DFT results

Cd2Fe3Si (R-3m) (+0.8% biaxial strain in the (0001) plane) was studied in GGA-PBEsol, where its DOS within ~0.2 eV of EF equals 0.750 states/eV per atom, its degree of spin polarisation around EF equals -52.19 %, its largest on-site spin moment equals 2.022 μB, its ΔE vs. the undeformed cell equals 1.434 meV per atom and its mean in-plane stress σ∥ (positive = tensile) equals 2.028 GPa.

orthorhombic Sc₂Ru₃Ga (Cmmm, orthorhombic) was studied in OFR2, where its DOS within ~0.2 eV of EF equals 0.881 states/eV per atom.

Within r²SCAN, rhombohedral ditantalum boride (Ta₂B) (R3m, rhombohedral) (using the Zr₂B cell parameters) is found to have a DOS within ~0.2 eV of EF of 0.851 states/eV per atom, an intraband plasma frequency ωp (isotropic average) of 3.000 eV, a basal-plane Drude plasma energy ħω_p of 3.370 eV, a c-axis Drude plasma frequency of 2.068 eV, a direction-averaged ρλ of 14.42 10⁻¹⁶ Ω m² and an ab-plane ρ × λ of 11.75 10⁻¹⁶ Ω m².

tetragonal ZrNi₂As₂ (I4/mmm, tetragonal) was studied in HSE, where its DOS within ~0.2 eV of EF equals 0.383 states/eV per atom.